r²SCAN shifted to the HSE06 gap gives LiSrInO₃ (space group P2₁/m) a photon energy at which the direct absorption coefficient reaches 1 μm⁻¹ of 4.42 eV, a calculated excess of the optical onset over the energy gap of 0.17 eV, a photon energy at which the direct absorption coefficient reaches 10 μm⁻¹ of 5.24 eV, a 589 nm absorption coefficient due to k-conserving transitions of 0.00 per μm and an ideal solar cell efficiency for a 0.5 μm thick absorber with direct absorption only of 0.0 %.

r²SCAN shifted to the HSE06 gap predicts that Am(IO₃)₃ (space group P2₁/c) has a photon energy at which the direct absorption coefficient reaches 1 μm⁻¹ of 3.49 eV, a calculated excess of the optical onset over the energy gap of 0.06 eV, a photon energy at which the direct absorption coefficient reaches 10 μm⁻¹ of 5.55 eV, a 589 nm absorption coefficient due to k-conserving transitions of 0.00 per μm and an ideal solar cell efficiency for a 0.5 μm thick absorber with direct absorption only of 0.9 %.

r²SCAN shifted to the HSE06 gap predicts that BaSnV2O8 (space group P-3) has a photon energy at which the direct absorption coefficient reaches 1 μm⁻¹ of 5.08 eV, a calculated excess of the optical onset over the energy gap of 0.12 eV, a photon energy at which the direct absorption coefficient reaches 10 μm⁻¹ of 5.30 eV, a 589 nm absorption coefficient due to k-conserving transitions of 0.00 per μm and an ideal solar cell efficiency for a 0.5 μm thick absorber with direct absorption only of 0.0 %.

r²SCAN+rVV10 shifted to the HSE06 gap predicts that C₁₅H₁₂N₂O₃ (space group P2₁) has a photon energy at which the direct absorption coefficient reaches 1 μm⁻¹ of 4.51 eV, a calculated excess of the optical onset over the energy gap of 0.03 eV, a photon energy at which the direct absorption coefficient reaches 10 μm⁻¹ of 4.61 eV, a 589 nm absorption coefficient due to k-conserving transitions of 0.00 per μm and an ideal solar cell efficiency for a 0.5 μm thick absorber with direct absorption only of 0.0 %.

r²SCAN+rVV10 shifted to the HSE06 gap gives Na₂CaNpCl₈ (space group P2/m) a photon energy at which the direct absorption coefficient reaches 1 μm⁻¹ of 3.27 eV, a calculated excess of the optical onset over the energy gap of 0.20 eV, a photon energy at which the direct absorption coefficient reaches 10 μm⁻¹ of 4.38 eV, a 589 nm absorption coefficient due to k-conserving transitions of 0.00 per μm and an ideal solar cell efficiency for a 0.5 μm thick absorber with direct absorption only of 2.0 %.

r²SCAN shifted to the HSE06 gap gives Ruddlesden–Popper K3Cd2F7 (space group I4/mmm) a photon energy at which the direct absorption coefficient reaches 1 μm⁻¹ of 6.87 eV, a calculated excess of the optical onset over the energy gap of 1.32 eV, a photon energy at which the direct absorption coefficient reaches 10 μm⁻¹ of 7.61 eV, a 589 nm absorption coefficient due to k-conserving transitions of 0.00 per μm and an ideal solar cell efficiency for a 0.5 μm thick absorber with direct absorption only of 0.0 %.

r²SCAN shifted to the HSE06 gap gives NaZn₃F₇ (space group C2/c) a photon energy at which the direct absorption coefficient reaches 1 μm⁻¹ of 6.93 eV, a calculated excess of the optical onset over the energy gap of 1.62 eV, a photon energy at which the direct absorption coefficient reaches 10 μm⁻¹ of 7.79 eV, a 589 nm absorption coefficient due to k-conserving transitions of 0.00 per μm and an ideal solar cell efficiency for a 0.5 μm thick absorber with direct absorption only of 0.0 %.

r²SCAN+rVV10 shifted to the HSE06 gap gives W(PO₄)₂ (space group P3̄m1) a photon energy at which the direct absorption coefficient reaches 1 μm⁻¹ of 3.11 eV, a calculated excess of the optical onset over the energy gap of 0.01 eV, a photon energy at which the direct absorption coefficient reaches 10 μm⁻¹ of 3.46 eV, a 589 nm absorption coefficient due to k-conserving transitions of 0.00 per μm and an ideal solar cell efficiency for a 0.5 μm thick absorber with direct absorption only of 3.2 %.

r²SCAN shifted to the HSE06 gap gives Ag₂Mg₂TeO₆ (space group C2/m) a photon energy at which the direct absorption coefficient reaches 1 μm⁻¹ of 4.26 eV, a calculated excess of the optical onset over the energy gap of 1.64 eV, a photon energy at which the direct absorption coefficient reaches 10 μm⁻¹ of 4.99 eV, a 589 nm absorption coefficient due to k-conserving transitions of 0.00 per μm and an ideal solar cell efficiency for a 0.5 μm thick absorber with direct absorption only of 0.9 %.

r²SCAN+rVV10 shifted to the HSE06 gap predicts that SrHfS3 (space group R-3) has a photon energy at which the direct absorption coefficient reaches 1 μm⁻¹ of 3.50 eV, a calculated excess of the optical onset over the energy gap of 0.13 eV, a photon energy at which the direct absorption coefficient reaches 10 μm⁻¹ of 3.55 eV, a 589 nm absorption coefficient due to k-conserving transitions of 0.00 per μm and an ideal solar cell efficiency for a 0.5 μm thick absorber with direct absorption only of 1.2 %.

r²SCAN shifted to the HSE06 gap predicts that K₃Tm(PO₄)₂ (space group P2₁/m) (remark: 4f levels left out) has a photon energy at which the direct absorption coefficient reaches 1 μm⁻¹ of 7.70 eV, a calculated excess of the optical onset over the energy gap of 0.61 eV, a photon energy at which the direct absorption coefficient reaches 10 μm⁻¹ of 8.14 eV, a 589 nm absorption coefficient due to k-conserving transitions of 0.00 per μm and an ideal solar cell efficiency for a 0.5 μm thick absorber with direct absorption only of 0.0 %.

r²SCAN shifted to the HSE06 gap gives RbBe₂P₃O₁₀ (space group C2/c) a photon energy at which the direct absorption coefficient reaches 1 μm⁻¹ of 8.65 eV, a calculated excess of the optical onset over the energy gap of 1.05 eV, a photon energy at which the direct absorption coefficient reaches 10 μm⁻¹ of 9.62 eV, a 589 nm absorption coefficient due to k-conserving transitions of 0.00 per μm and an ideal solar cell efficiency for a 0.5 μm thick absorber with direct absorption only of 0.0 %.

r²SCAN shifted to the HSE06 gap predicts that Ga₂P₃O₉F₃ (space group P6₃/m) has a photon energy at which the direct absorption coefficient reaches 1 μm⁻¹ of 7.94 eV, a calculated excess of the optical onset over the energy gap of 0.77 eV, a photon energy at which the direct absorption coefficient reaches 10 μm⁻¹ of 8.52 eV, a 589 nm absorption coefficient due to k-conserving transitions of 0.00 per μm and an ideal solar cell efficiency for a 0.5 μm thick absorber with direct absorption only of 0.0 %.

r²SCAN shifted to the HSE06 gap predicts that BaYBO₄ (space group P2₁/m) has a photon energy at which the direct absorption coefficient reaches 1 μm⁻¹ of 6.37 eV, a calculated excess of the optical onset over the energy gap of 0.16 eV, a photon energy at which the direct absorption coefficient reaches 10 μm⁻¹ of 6.79 eV, a 589 nm absorption coefficient due to k-conserving transitions of 0.00 per μm and an ideal solar cell efficiency for a 0.5 μm thick absorber with direct absorption only of 0.0 %.

r²SCAN+rVV10 shifted to the HSE06 gap predicts that C₁₀H₁₀BCl₃CuF₄N₂S₂ (space group P1̄) has a photon energy at which the direct absorption coefficient reaches 1 μm⁻¹ of 3.01 eV, a calculated excess of the optical onset over the energy gap of 0.01 eV, a photon energy at which the direct absorption coefficient reaches 10 μm⁻¹ of 3.03 eV, a 589 nm absorption coefficient due to k-conserving transitions of 0.00 per μm and an ideal solar cell efficiency for a 0.5 μm thick absorber with direct absorption only of 2.5 %.

r²SCAN+rVV10 shifted to the HSE06 gap predicts that K₂PaCl₆ (space group C2/m) has a photon energy at which the direct absorption coefficient reaches 1 μm⁻¹ of 4.69 eV, a calculated excess of the optical onset over the energy gap of 1.28 eV, a photon energy at which the direct absorption coefficient reaches 10 μm⁻¹ of 4.86 eV, a 589 nm absorption coefficient due to k-conserving transitions of 0.00 per μm and an ideal solar cell efficiency for a 0.5 μm thick absorber with direct absorption only of 0.1 %.

r²SCAN+U+rVV10 shifted to the HSE06 gap predicts that CsBaCrCl₆ (space group P312) has a photon energy at which the direct absorption coefficient reaches 1 μm⁻¹ of 4.47 eV, a calculated excess of the optical onset over the energy gap of 0.16 eV, a photon energy at which the direct absorption coefficient reaches 10 μm⁻¹ of 4.91 eV, a 589 nm absorption coefficient due to k-conserving transitions of 0.00 per μm and an ideal solar cell efficiency for a 0.5 μm thick absorber with direct absorption only of 0.0 %.

r²SCAN+rVV10 shifted to the HSE06 gap gives ErI₃ (erbium triiodide) (space group C2/m) (remark: 4f levels left out) a photon energy at which the direct absorption coefficient reaches 1 μm⁻¹ of 4.04 eV, a calculated excess of the optical onset over the energy gap of 0.44 eV, a photon energy at which the direct absorption coefficient reaches 10 μm⁻¹ of 4.22 eV, a 589 nm absorption coefficient due to k-conserving transitions of 0.00 per μm and an ideal solar cell efficiency for a 0.5 μm thick absorber with direct absorption only of 0.1 %.

r²SCAN+rVV10 shifted to the HSE06 gap predicts that Tl₂GeOS₂ (space group P1̄) has a photon energy at which the direct absorption coefficient reaches 1 μm⁻¹ of 3.00 eV, a calculated excess of the optical onset over the energy gap of 0.23 eV, a photon energy at which the direct absorption coefficient reaches 10 μm⁻¹ of 3.34 eV, a 589 nm absorption coefficient due to k-conserving transitions of 0.00 per μm and an ideal solar cell efficiency for a 0.5 μm thick absorber with direct absorption only of 4.3 %.

r²SCAN shifted to the HSE06 gap predicts that BaAl₂(P₂O₇)₂ (space group P1̄) has a photon energy at which the direct absorption coefficient reaches 1 μm⁻¹ of 8.24 eV, a calculated excess of the optical onset over the energy gap of 0.76 eV, a photon energy at which the direct absorption coefficient reaches 10 μm⁻¹ of 9.10 eV, a 589 nm absorption coefficient due to k-conserving transitions of 0.00 per μm and an ideal solar cell efficiency for a 0.5 μm thick absorber with direct absorption only of 0.0 %.

r²SCAN shifted to the HSE06 gap predicts that SrCaGe2N4 (space group I-4) has a photon energy at which the direct absorption coefficient reaches 1 μm⁻¹ of 3.95 eV, a calculated excess of the optical onset over the energy gap of 0.07 eV, a photon energy at which the direct absorption coefficient reaches 10 μm⁻¹ of 5.06 eV, a 589 nm absorption coefficient due to k-conserving transitions of 0.00 per μm and an ideal solar cell efficiency for a 0.5 μm thick absorber with direct absorption only of 0.1 %.

r²SCAN+rVV10 shifted to the HSE06 gap predicts that C₁₀H₁₀CdCl₂N₂ (space group P2₁/c) has a photon energy at which the direct absorption coefficient reaches 1 μm⁻¹ of 5.01 eV, a calculated excess of the optical onset over the energy gap of 0.35 eV, a photon energy at which the direct absorption coefficient reaches 10 μm⁻¹ of 5.70 eV, a 589 nm absorption coefficient due to k-conserving transitions of 0.00 per μm and an ideal solar cell efficiency for a 0.5 μm thick absorber with direct absorption only of 0.0 %.

r²SCAN+U shifted to the HSE06 gap predicts that Y₂MnO₄(AsO₄) (space group I4̄m2) has a photon energy at which the direct absorption coefficient reaches 1 μm⁻¹ of 3.61 eV, a calculated excess of the optical onset over the energy gap of 0.32 eV, a photon energy at which the direct absorption coefficient reaches 10 μm⁻¹ of 3.65 eV, a 589 nm absorption coefficient due to k-conserving transitions of 0.00 per μm and an ideal solar cell efficiency for a 0.5 μm thick absorber with direct absorption only of 0.8 %.

r²SCAN shifted to the HSE06 gap gives Bi₃NbO₇ (space group C222₁) a photon energy at which the direct absorption coefficient reaches 1 μm⁻¹ of 3.23 eV, a calculated excess of the optical onset over the energy gap of 0.18 eV, a photon energy at which the direct absorption coefficient reaches 10 μm⁻¹ of 3.79 eV, a 589 nm absorption coefficient due to k-conserving transitions of 0.00 per μm and an ideal solar cell efficiency for a 0.5 μm thick absorber with direct absorption only of 2.6 %.

r²SCAN+U shifted to the HSE06 gap gives LaMnSbO₆ (space group P312) a photon energy at which the direct absorption coefficient reaches 1 μm⁻¹ of 4.37 eV, a calculated excess of the optical onset over the energy gap of 0.09 eV, a photon energy at which the direct absorption coefficient reaches 10 μm⁻¹ of 4.49 eV, a 589 nm absorption coefficient due to k-conserving transitions of 0.00 per μm and an ideal solar cell efficiency for a 0.5 μm thick absorber with direct absorption only of 0.0 %.

r²SCAN+rVV10 shifted to the HSE06 gap gives PbAc2S4 (space group I-42d) a photon energy at which the direct absorption coefficient reaches 1 μm⁻¹ of 3.20 eV, a calculated excess of the optical onset over the energy gap of 0.27 eV, a photon energy at which the direct absorption coefficient reaches 10 μm⁻¹ of 3.72 eV, a 589 nm absorption coefficient due to k-conserving transitions of 0.00 per μm and an ideal solar cell efficiency for a 0.5 μm thick absorber with direct absorption only of 2.4 %.

r²SCAN shifted to the HSE06 gap predicts that CsEu(SO₄)₂ (space group P3̄) has a photon energy at which the direct absorption coefficient reaches 1 μm⁻¹ of 3.02 eV, a calculated excess of the optical onset over the energy gap of 0.01 eV, a photon energy at which the direct absorption coefficient reaches 10 μm⁻¹ of 3.15 eV, a 589 nm absorption coefficient due to k-conserving transitions of 0.00 per μm and an ideal solar cell efficiency for a 0.5 μm thick absorber with direct absorption only of 4.3 %.

r²SCAN shifted to the HSE06 gap gives MgSnTeO6 (space group P-31c) a photon energy at which the direct absorption coefficient reaches 1 μm⁻¹ of 4.33 eV, a calculated excess of the optical onset over the energy gap of 0.22 eV, a photon energy at which the direct absorption coefficient reaches 10 μm⁻¹ of 5.62 eV, a 589 nm absorption coefficient due to k-conserving transitions of 0.00 per μm and an ideal solar cell efficiency for a 0.5 μm thick absorber with direct absorption only of 0.0 %.

r²SCAN shifted to the HSE06 gap predicts that Cu₃O₂F₂ (space group P2₁/c) has a photon energy at which the direct absorption coefficient reaches 1 μm⁻¹ of 3.70 eV, a calculated excess of the optical onset over the energy gap of 0.07 eV, a photon energy at which the direct absorption coefficient reaches 10 μm⁻¹ of 3.86 eV, a 589 nm absorption coefficient due to k-conserving transitions of 0.00 per μm and an ideal solar cell efficiency for a 0.5 μm thick absorber with direct absorption only of 0.5 %.

r²SCAN+rVV10 shifted to the HSE06 gap predicts that C₆H₉ClN₂ (space group P1̄) has a photon energy at which the direct absorption coefficient reaches 1 μm⁻¹ of 5.05 eV, a calculated excess of the optical onset over the energy gap of 0.20 eV, a photon energy at which the direct absorption coefficient reaches 10 μm⁻¹ of 5.15 eV, a 589 nm absorption coefficient due to k-conserving transitions of 0.00 per μm and an ideal solar cell efficiency for a 0.5 μm thick absorber with direct absorption only of 0.0 %.

r²SCAN+U shifted to the HSE06 gap predicts that Fe₂Cr₃O₁₂ (space group P2₁/c) has a photon energy at which the direct absorption coefficient reaches 1 μm⁻¹ of 3.27 eV, a calculated excess of the optical onset over the energy gap of 0.04 eV, a photon energy at which the direct absorption coefficient reaches 10 μm⁻¹ of 3.41 eV, a 589 nm absorption coefficient due to k-conserving transitions of 0.00 per μm and an ideal solar cell efficiency for a 0.5 μm thick absorber with direct absorption only of 2.4 %.

r²SCAN+rVV10 shifted to the HSE06 gap predicts that C₁₄H₁₃O₅P (space group P1̄) has a photon energy at which the direct absorption coefficient reaches 1 μm⁻¹ of 3.74 eV, a calculated excess of the optical onset over the energy gap of 0.02 eV, a photon energy at which the direct absorption coefficient reaches 10 μm⁻¹ of 4.33 eV, a 589 nm absorption coefficient due to k-conserving transitions of 0.00 per μm and an ideal solar cell efficiency for a 0.5 μm thick absorber with direct absorption only of 0.4 %.